{"formula": "VScSe2Te2", "sg": "P-6m2, no. 187", "case": "Bi replacing Se, 1 of 8 replaced", "xc": "PET-OMat-S (machine-learned potential)", "remark": "doubtful: it includes the strain energy of another functional's geometry", "energy of substitution [eV]": 1.2}
{"formula": "CdGeN2(11-20) surface", "sg": "R3m, no. 160", "case": "t_film = 6.7 Å", "xc": "SevenNet-l3i5 (machine-learned potential)", "surface energy per unit area [J/m2]": 0.6}